BiIn₃Te₄(1 0 0) surface [No. 139], t_film = 15.6 Å by r2SCAN meta-GGA → mean nearest-neighbour (NN) spacing 3.079 angstrom, separation of the film's two opposite outermost atomic planes 12.94 angstrom, minimum distance between any two atoms 2.986 angstrom
F₅K₂Ti(1 0 0) surface [No. 71], t_film = 9.9 Å by r2SCAN meta-GGA → mean nearest-neighbour (NN) spacing 2.117 angstrom, separation of the film's two opposite outermost atomic planes 8.187 angstrom, minimum distance between any two atoms 1.927 angstrom